## reaction Ru(Me-amd)2(CO)2(g) + 2/5 (CH3)3CNH2(g) → Ru(s) + 16/5 CH3NHCHCH2(g) + 2 CO(g) + 3/5 N2(g), Me-amd: N,N'-dimethylacetamidinate
rev-vdW-DF2 results
remark: this method missed its lab check, putting depositions too far uphill
Gibbs reaction energy at 300 °C, all gases at 1 bar each: -0.23 eV

## reaction Ni(PF3)4(g) + SiH3CH3(g) → NiSi(s) + 4 PF3(g) + H2(g) + CH4(g)
optB88-vdW//rev-vdW-DF2 results
remark: this method missed its lab check, putting depositions too far uphill
Gibbs reaction energy at 200 °C, all gases at 1 bar each: -2.37 eV
Gibbs reaction energy at 300 °C, all gases at 1 bar each: -2.93 eV
Gibbs reaction energy at 400 °C, all gases at 1 bar each: -3.49 eV